crystal	system	functional	remark	result
slab model of the orthorhombic Pca21 Hf₀.₅Zr₀.₅O₂ (101) surface (free-standing, 8 cation layers)	P ∥ c, alternating Hf/Zr planes, 1 × (OH⁻ on the P+ face, H⁺ on the P− face) adsorbed per 37 Å²	HSE06 on r2SCAN+rVV10 geometries	not checked against measurements; sensitive to the arrangement of H	vacuum level at the polarization's positive face minus that at its negative face 0.23 eV; change in ionisation energy from the bare film (from the bulk band edge, mean of both faces) -0.48 eV
slab model of the orthorhombic Pca21 ZrO₂ (011) surface (free-standing, 8 cation layers)	P_s along c, 1 × (OH⁻ on the + face, H⁺ on the − face) adsorbed per cell of area 38 Å²	HSE06 on r2SCAN+rVV10 geometries	not checked against measurements; sensitive to the arrangement of H	vacuum level at the polarization's positive face minus that at its negative face 1.32 eV
slab model of the orthorhombic Pca21 HfO₂ (101) surface (free-standing, 6 cation layers)	P_s along c, 1 × (OH⁻ on the + face, H⁺ on the − face) adsorbed per cell of area 36 Å²	HSE06 on r2SCAN+rVV10 geometries	not checked against measurements; sensitive to the arrangement of H	vacuum level at the polarization's positive face minus that at its negative face 0.18 eV; change in ionisation energy from the bare film (from the bulk band edge, mean of both faces) -0.44 eV
(0001) slab in vacuum with 2 cation layers cleaved from bulk wurtzite ZnO (space group P6_3mc)	2×2 supercell, 2 F⁻ adsorbed on the positive surface and as many H⁺ on the negative surface per 36 Å² cell	PBEsol on r2SCAN+rVV10 geometries	not checked against measurements; sensitive to the arrangement of H	vacuum level at the polarization's positive face minus that at its negative face 1.71 eV